Calculated properties

delta-Al3Pd2(10-10) surface (film 7.3 angstroms in thickness) was studied in HSE06 hybrid DFT, where its density of states within about 0.2 eV of the Fermi level equals 0.273 states/eV per atom.
A (100)-cut slab of barium thioaluminate (BaAl2S4) (ca. 8 Å thick, in the ordered crystal's own setting, outermost S sites occupied by O) was studied in HSE06 hybrid DFT, where its ionization potential equals 6.3 eV.
Within r²SCAN+D3(BJ), a substitutional Hf impurity at the Bi site (site 1 of 3) in Bi3InSe6 [Cm] (1/9 substitution) is found to have a lattice constant a of 7.093 Å, a lattice constant b of 4.097 Å, a lattice constant c of 19.40 Å, a mean distance from the doped site to its 6 nearest neighbours of 2.704 Å and a change in volume per atom of -0.346 %.
Co5Si(101) surface [P4/mmm] (film 9.9 angstroms in thickness) was studied in GGA-PBEsol, where its surface energy equals 2.6 J/m².
The (110) surface of Zr2TaRh [P4/mmm] (7.0 Å film) was studied in r²SCAN+rVV10, where its surface energy equals 2.3 J/m².
Within GGA-PBEsol, a neutral Sb vacancy in Mg4SbSn [P4/mmm] (48-atom supercell, elemental reference states) is found to have a defect formation energy of 1.3 eV.
Within HSE06 hybrid DFT, Ag2HgS3SiTe(010) surface [Cm] (film 11.9 angstroms in thickness) is found to have an electron affinity of 4.3 eV.
CaZr2TeO8 [Cmmm] was studied in GGA-PBEsol, where its energy of formation equals -2.6 eV per atom.
CuGe2Mn2 [Pmma] was studied in BEEF-vdW, where its density of states within about 0.4 eV of the Fermi level equals 0.566 states/eV per atom, its spin polarisation near the Fermi level equals 0.65 % and its largest spin moment on one atom equals 2.384 μB.
The (100) surface of Be4B [P4/nmm] (6.7 Å film) was studied in BEEF-vdW, where its density of states within about 0.2 eV of the Fermi level equals 0.188 states/eV per atom.
Within HSE06 hybrid DFT, a neutral Yb interstitial in CoCsS3Yb [Cmcm] (36 atoms per supercell) (remark: doubtful; 4f moments left out) is found to have a net spin moment of the cell of 12 μB and a largest spin moment on one atom of 2.523 μB.
Within SCAN+rVV10, a substitutional Pt impurity at the Ir site (4-fold site) in Ir4La3P4 [Immm] (1/12 substitution) (remark: doubtful: it includes the strain energy of another functional's geometry) is found to have a substitution energy of 0.1 eV.
Neutral Se on the S site in AlPSSe3 [P1] (36 atoms per supercell) was studied in DD-r²SCANH, where its theoretical widest gap near the Fermi level equals 3.034 eV and its theoretical gap between filled and empty levels equals 3.034 eV.
Neutral interstitial O in CGe5Si6 [C222] (24 atoms per supercell) was studied in r2SCAN meta-GGA, where its largest shift of a host atom equals 0.521 Å.
Cd2Se5Zn3(100) surface [I-4m2] (film 4.1 angstroms in thickness) was studied in HSE06 hybrid DFT, where its electron affinity equals 3.3 eV.
Bi substituting for Pb (site 2 of 7) in Pb7Se3Te4 [Cm] (1 in 21) was studied in r2SCAN meta-GGA, where its theoretical gap between filled and empty levels equals 0.000 eV.
Within optB88-vdW, a 2D sheet of HfSe4Te [C2/m] (3L) is found to have a theoretical smallest direct gap of 0.751 eV.
Within GGA-PBEsol, C14 Laves phase Co2Ta is found to have a density of states within about 0.4 eV of the Fermi level of 1.414 states/eV per atom, a largest spin moment on one atom of 0.000 μB and a spin polarisation near the Fermi level of -0.21 %.
Within HISS, Al4Co3 [R3m] is found to have a theoretical band gap of 0.0 eV.
Neutral Zr on the Pd site in PdRuZr2 [P4/mmm] (32 atoms per supercell) was studied in r2SCAN meta-GGA, where its density of states within about 0.4 eV of the Fermi level equals 0.819 states/eV per atom.
Within r2SCAN meta-GGA, Co2Ge3Si [Pn-3m] is found to have a density of 7.170 g/cm³, a mean distance to the nearest neighbour of 2.392 Å, a lattice constant a of 5.524 Å, a mean distance from Si to its 4 nearest neighbours of 2.392 Å and a mean distance from Ge to its 4 nearest neighbours of 2.392 Å.
Within GGA-PBEsol, HfPd4Pt3 [Immm] is found to have an elastic Debye temperature of 312.2 K.
Within HSE12s, a neutral O vacancy (site 5 of 5) in a sheet of B2S2O9 (52-atom cell) (remark: doubtful) is found to have an ionization potential of 10.2 eV.
F8Fe2Mn(101) surface [I-42m] (film 8.7 angstroms in thickness) was studied in PBEsol+DMFT (remark: not the ground state), where its theoretical band gap equals 6.2 eV.
Within GGA-PBEsol, YCu2O4 [C2/c] (remark: doubtful: it relaxed to a cell whose proportions differ from the given one's by over 8%) is found to have a density of states within about 0.4 eV of the Fermi level of 0.391 states/eV per atom, a spin polarisation near the Fermi level of 24.93 % and a largest spin moment on one atom of 0.246 μB.
The (110) surface of MnCo3Ga4 [P4/mmm] (3.9 Å film) was studied in PBEsol+SOC, where its net moment equals 0.7 μB per atom.
strontium metavanadate (SrV2O6) [C2/m] was studied in MS0, where its hole mass (harmonic mean over directions) equals 1.640 m_e.
A neutral O vacancy in KCrO2 [P63/mmc] (32-atom cell) was studied in GGA-PBEsol (remark: not the ground state), where its mean outward shift of the defect site's first shell of neighbours equals -0.001 Å and its largest shift of a host atom equals 0.034 Å.
A substitutional Ru impurity at the Ir site in IrLaO4 [P21/c] (1/4 substitution) was studied in r2SCAN meta-GGA, where its lattice constant a equals 7.600 Å, its lattice constant b equals 5.588 Å, its lattice constant c equals 7.676 Å, its mean distance from the doped site to its 6 nearest neighbours equals 1.956 Å and its change in volume per atom equals 0.525 %.
A 2D sheet of Br6GePb2 [P-31m] (2L) was studied in HSE03, where its electron affinity equals 3.9 eV.
Within r2SCAN meta-GGA, a neutral Ga interstitial in CaGa4Ti2 [I4/mmm] (28 atoms per supercell) is found to have a largest shift of a host atom of 0.927 Å.
CoCu4Ni(11-20) surface [P3m1] (film 6.2 angstroms in thickness) was studied in r2SCAN meta-GGA (remark: doubtful: it includes the strain energy of another functional's geometry), where its surface energy equals 2.0 J/m².